Simulation summary

binary-encounter-Bethe (BEB) theory on Hartree-Fock orbitals with an ωB97M-V threshold run on gaseous Ir(NMe2)3, name: tris(dimethylamido)iridium (remark: not checked against measurements; Hartree-Fock's electronic state may differ from DFT's) finished: total ionisation cross section σ_ion for 50 eV electrons = 28.3 Å², total ionisation cross section σ_ion for 70 eV electrons = 30.0 Å², total ionisation cross section σ_ion for 100 eV electrons = 29.3 Å², total ionisation cross section σ_ion for 200 eV electrons = 23.4 Å², total ionisation cross section σ_ion for 500 eV electrons = 13.8 Å², total ionisation cross section σ_ion for 1000 eV electrons = 8.41 Å²
binary-encounter-Bethe (BEB) theory on Hartree-Fock orbitals with an ωB97M-V threshold run on gaseous Rh(Me-amd)(C2H4), name: (N,N'-dimethylacetamidinato)(ethylene)rhodium (remark: not checked against measurements; Hartree-Fock's electronic state may differ from DFT's) finished: total ionisation cross section σ_ion for 50 eV electrons = 24.2 Å², total ionisation cross section σ_ion for 70 eV electrons = 25.8 Å², total ionisation cross section σ_ion for 100 eV electrons = 25.3 Å², total ionisation cross section σ_ion for 200 eV electrons = 20.4 Å², total ionisation cross section σ_ion for 500 eV electrons = 12.1 Å², total ionisation cross section σ_ion for 1000 eV electrons = 7.39 Å²
binary-encounter-Bethe (BEB) theory on Hartree-Fock orbitals with an ωB97M-V threshold run on gaseous InMe(PH3), name: methyl(phosphine)indium (remark: not checked against measurements) finished: total ionisation cross section σ_ion for 50 eV electrons = 12.5 Å², total ionisation cross section σ_ion for 70 eV electrons = 12.7 Å², total ionisation cross section σ_ion for 100 eV electrons = 12.0 Å², total ionisation cross section σ_ion for 200 eV electrons = 9.30 Å², total ionisation cross section σ_ion for 500 eV electrons = 5.43 Å², total ionisation cross section σ_ion for 1000 eV electrons = 3.30 Å²
binary-encounter-Bethe (BEB) theory on Hartree-Fock orbitals with an ωB97M-V threshold run on gaseous TiCp(OMe)2, name: (cyclopentadienyl)dimethoxotitanium (remark: not checked against measurements; Hartree-Fock's electronic state may differ from DFT's) finished: total ionisation cross section σ_ion for 50 eV electrons = 21.6 Å², total ionisation cross section σ_ion for 70 eV electrons = 23.1 Å², total ionisation cross section σ_ion for 100 eV electrons = 22.7 Å², total ionisation cross section σ_ion for 200 eV electrons = 18.4 Å², total ionisation cross section σ_ion for 500 eV electrons = 11.0 Å², total ionisation cross section σ_ion for 1000 eV electrons = 6.73 Å²